Within PET-OMAD-S (machine-learned potential), neutral H in an interstitial position (H_i) in 6R-CaSi2 (space group R-3m, #166) (24-atom cell, Si-rich) is found to have a formation energy of 0.21 eV.
Within r²SCAN+D3(BJ)-ATM, a neutral vacancy on the Ga sublattice (V_Ga) (site 1 of 3) in tetragonal Sr2Pt3Ga4Sn (space group P-4m2, #115) (30-atom cell, from the pure elements) is found to have a formation energy of 1.83 eV.
Within DFT (PBEsol), neutral Co on the Al site (Co_Al) in trigonal CoCuAl (space group P3m1, #156) (27-atom cell) is found to have a DOS near E_F (about ±0.4 eV) of 0.861 states/eV per atom, a spin polarisation in the vicinity of the Fermi level of -39.88 %, a net spin magnetic moment per cell of 9.534 Bohr magnetons and a maximum local spin moment of 1.167 Bohr magnetons.
Hg substituting for Ga in D03 Fe3Ga (space group Fm-3m) (1 in 8) was studied in DFT (PBEsol), where its DOS near E_F (about ±0.4 eV) equals 0.992 states/eV per atom, its spin polarisation in the vicinity of the Fermi level equals -29.05 %, its net spin magnetic moment per cell equals 48.24 Bohr magnetons and its maximum local spin moment equals 2.455 Bohr magnetons.
Within HISS, a neutral vacancy on the Ge sublattice (V_Ge) in a sheet of Ge6SnSe8 (30-atom cell) is found to have a conduction band minimum below the vacuum level of 4.71 eV.
monoclinic Ba3Pt7Ga2 (space group C2/m, #12) was studied in r2SCAN meta-GGA, where its DOS near E_F (about ±0.4 eV) equals 0.364 states/eV per atom.
A neutral Pt vacancy in IrCo6Pt (space group Pmmm) (32-atom cell) was studied in DFT (PBEsol), where its DOS near E_F (about ±0.4 eV) equals 1.298 states/eV per atom, its spin polarisation in the vicinity of the Fermi level equals -40.12 %, its net spin magnetic moment per cell equals 41.75 Bohr magnetons and its maximum local spin moment equals 1.811 Bohr magnetons.
Within PET-OMat-S (machine-learned potential), tetragonal La5As4Bi (space group I4/mmm, #139) is found to have an average volume per atom of 31.2 A^3/atom.
Within HISS, neutral S on the Se site (S_Se) in orthorhombic Sc4SeS3 (space group Cmmm, #65) (32-atom cell) is found to have a DOS near E_F (about ±0.4 eV) of 0.385 states/eV per atom.
cubic MoMn2Ga (space group Fm-3m, #225) was studied in MACE-MPA-0 (machine-learned potential), where its bulk modulus B equals 220 GPa.
Within DFT (PBEsol), an orthorhombic Cu2GeTe3(010) slab (space group Imm2, #44) (18.8 Å film) is found to have a work function φ of 4.61 eV.
Within HISS, the (11-20) surface of RbLi2YCl6 (space group R-3) (13.0 Å film) (remark: doubtful: it includes the strain energy of another functional's geometry) is found to have a surface energy γ of 0.22 J m⁻².
A sheet of Mn2GeBr6 (space group C2/m) (2 layers) was studied in HSE06 hybrid DFT, where its calculated band gap E_g equals 3.73 eV.
a rhombohedral CoPt2Cu(11-20) slab (space group R-3m, #166) (13.4 Å film) was studied in BEEF-vdW (remark: doubtful: it includes the strain energy of another functional's geometry), where its surface energy γ equals 1.85 J m⁻².
Within r2SCAN meta-GGA, a neutral O interstitial in BaHSI (space group P63mc) (32-atom cell, from the pure elements) is found to have a formation energy of -1.01 eV.
tetragonal ZrTa2C3 (space group I4/mmm, #139) was studied in r²SCAN+rVV10 (remark: doubtful: it includes the strain energy of another functional's geometry), where its E_form equals -0.85 eV atom⁻¹.
Within vdW-DF2, the (110) surface of Co2PtNiAl2 (space group P4mm) (3.9 Å film) is found to have a DOS near E_F (about ±0.2 eV) of 0.999 states/eV per atom, a spin polarisation in the vicinity of the Fermi level of -38.33 % and a maximum local spin moment of 1.377 Bohr magnetons.
Within vdW-DF-cx, Pb at the Ti position (Pb_Ti) in ilmenite-type ZnTiO3 (1 in 8) (remark: doubtful: it includes the strain energy of another functional's geometry) is found to have a ΔE_sub of 8.06 eV.
Within DFT-LDA, BaCaMgAu2 (space group I-4m2) is found to have a DOS near E_F (about ±0.4 eV) of 0.619 states/eV per atom.
NbCo2 (space group Cmcm) was studied in DFT (PBEsol), where its a equals 4.711 Å, its b lattice parameter equals 8.159 Å, its length of lattice vector c equals 7.652 Å, its ρ equals 9.520 g/cm³, its mean nearest-neighbor separation equals 2.475 Å and its Nb–neighbour distance averaged over the 16 closest atoms equals 2.787 Å.
Within PET-MAD-S 1.6 (machine-learned potential), a trigonal SrHfB2C2(11-20) slab (space group P-3m1, #164) (7.4 Å film) is found to have a surface energy γ of 1.01 J m⁻².
A neutral vacancy on the Ga sublattice (V_Ga) (site 2 of 8) in triclinic Ga8P7As (space group P1, #1) (32-atom cell) was studied in GAM (remark: doubtful: the moment doesn't fit the electron count, so bands are partly filled on this k-mesh), where its net spin magnetic moment per cell equals 1.457 Bohr magnetons and its maximum local spin moment equals 0.252 Bohr magnetons.
Within MS-PBEl, tetragonal Pt2Ni4Al5Ga (space group I4mm, #107) (close pair) is found to have a DOS near E_F (about ±0.4 eV) of 0.401 states/eV per atom.
Within HSE06 hybrid DFT, tetragonal Sc4AsP2Se (space group P4/mmm, #123) is found to have a DOS near E_F (about ±0.4 eV) of 0.183 states/eV per atom, a polycrystalline shear modulus in the Voigt-Reuss-Hill approximation of 69.17 GPa, an aggregate Young's modulus Y (VRH) of 168.7 GPa, a maximum zone-centre vibrational frequency of the computational cell of 301.8 1/cm, an excess enthalpy over a mechanical mixture of Pm-3m Sc4As3Se and Pm-3m Sc4P3Se of 6.419 meV/atom and a ν_VRH of 0.219.
Within HSE06 hybrid DFT, monoclinic PtPdTe4 (space group C2/m, #12) (remark: doubtful: it includes the strain energy of another functional's geometry) is found to have an E_form of -0.45 eV atom⁻¹.
an orthorhombic TiCo(100) slab (space group Pnma, #62) (13.0 Å film) was studied in optB88-vdW (remark: doubtful: it includes the strain energy of another functional's geometry), where its surface energy γ equals 2.53 J m⁻².
A neutral vacancy on the Te sublattice (V_Te) in rhombohedral CsLaTe2 (space group R-3m, #166) (28-atom cell) was studied in r²SCAN+D3(BJ)-ATM (remark: doubtful: the moment doesn't fit the electron count, so bands are partly filled on this k-mesh), where its net spin magnetic moment per cell equals 1.009 Bohr magnetons and its maximum local spin moment equals 0.066 Bohr magnetons.
A neutral vacancy on the Ru sublattice (V_Ru) in tetragonal MgRuFeP2 (space group I-4m2, #119) (25-atom cell, from the pure elements) was studied in LAK (remark: doubtful: it includes the strain energy of another functional's geometry), where its formation energy equals 1.29 eV.
trigonal MgPb2SSe2 (space group P3m1, #156) was studied in sX-LDA, where its calculated band gap E_g equals 0.57 eV.
Within r2SCAN meta-GGA, trigonal SrLaAg2Ge2 (space group P-3m1, #164) is found to have a DOS near E_F (about ±0.4 eV) of 0.578 states/eV per atom.
Co12Cu3Pd (space group P-6m2) was studied in PET-OMat-S (machine-learned potential), where its Debye temperature from elastic wave velocities equals 422.9 K.
Within EAM (force field), trigonal Pt7Pd2 (space group P-31m, #162) is found to have an elastic modulus C44 of 57.26 GPa, a ν_VRH of 0.394, a longitudinal acoustic velocity (polycrystalline average) of 4.333 km/s, a transverse acoustic velocity v_T in polycrystalline form of 1.811 km/s and a Debye temperature from elastic wave velocities of 247.8 K.